| compound | functional | remark | result | measured |
|---|---|---|---|---|
| monolayer GeSe supported on NbC(100) | r2SCAN+rVV10 with HSE06 band edges | this method failed a lab check: a barrier's change between two contacts, against spectra | electron barrier 0.523 eV; hole barrier 1.35 eV | - |
| Sb(0001)/rutile-type TiO2(101) | r2SCAN+rVV10 with HSE06 band edges | - | electron barrier 0.496 eV | - |
| monolayer ZrSe3 on Ru(10-10) | r2SCAN+rVV10 with HSE06 band edges | the sheet didn't stay whole; this method failed a lab check: a barrier's change between two contacts, against spectra | electron barrier 0.251 eV; hole barrier 0.973 eV | - |
| Ca on InGaP2(110) | r2SCAN with HSE06 band edges | this method failed a lab check: a barrier's change between two contacts on one III–V crystal; this method failed a lab check: a barrier's change between two nitrides or other such compounds on Si or Ge | electron barrier 0.785 eV; hole barrier 0.948 eV | - |
| hexagonal Ti2AlC(0001) deposited on cubic RbAu(110) | r2SCAN+rVV10 with HSE06 band edges | this method failed a lab check: a barrier's change between two metals on one substrate | electron barrier -0.278 eV; hole barrier 0.458 eV | - |
| W(110)/β-gallia-type Al2O3(100) | r2SCAN+rVV10 with HSE06 band edges | - | electron barrier 2.36 eV | W on Al2O3: Schottky barrier for electrons 3.9 eV (film, STM hot-electron injection) |
| amorphous Hf0.6Ta0.4O1.6N0.4 on 4H-SiC | r2SCAN with hybrid band edges | a learned potential made the glass; this method failed a lab check: barrier for electrons | electron barrier -0.0910 eV | - |
| hexagonal WC(10-10) deposited on tetragonal Cu2HgSiTe4(001) | r2SCAN+rVV10 with HSE06 band edges | this method failed a lab check: a barrier's change between two metals on one substrate | electron barrier 0.516 eV; hole barrier 0.177 eV | - |
| orthorhombic CuTe(001) deposited on orthorhombic CsCuO(110) | r2SCAN+rVV10 with HSE06 band edges | this method failed a lab check: a barrier's change between two metals on one substrate | electron barrier 1.54 eV; hole barrier 0.645 eV | - |
| W(110)/tetragonal zirconia-type ZrO2(101) | r2SCAN+rVV10 with HSE06 band edges | - | electron barrier 1.67 eV | - |
| tetragonal Ti5Si4(001) deposited on tetragonal Ba2ZnN2(001) | r2SCAN+rVV10 with HSE06 band edges | this method failed a lab check: a barrier's change between two metals on one substrate | electron barrier -0.0571 eV; hole barrier 1.24 eV | - |
| rhombohedral Ti5Al2C3(0001) deposited on rhombohedral BiAlO3(11-20) | r2SCAN+rVV10 with HSE06 band edges | this method failed a lab check: a barrier's change between two metals on one substrate | electron barrier 0.542 eV; hole barrier 3.14 eV | - |
| cubic ScAl3(100) deposited on rhombohedral RbDyS2(10-11), coincidence cell 3 | r2SCAN+rVV10 with HSE06 band edges | this method failed a lab check: a barrier's change between two metals on one substrate; 4f levels left out | electron barrier 0.285 eV; hole barrier 2.85 eV | - |
| cubic TmAu(100) deposited on hexagonal CdS(10-10), coincidence cell 4 | r2SCAN+rVV10 with HSE06 band edges | this method failed a lab check: a barrier's change between two metals on one substrate; 4f levels left out | electron barrier -0.159 eV; hole barrier 2.35 eV | - |
| bcc Ta(100) deposited on rhombohedral CuAlO2(01-12) | r2SCAN+rVV10 with HSE06 band edges | this method failed a lab check: a barrier's change between two metals on one substrate | electron barrier 1.39 eV; hole barrier 2.11 eV | - |
| I4/mcm Ta2B(101) on Pnma ScAlO3(110) | r2SCAN+rVV10 with HSE06 band edges | this method failed a lab check: a barrier's change between two metals on one substrate | electron barrier 2.01 eV; hole barrier 4.53 eV | - |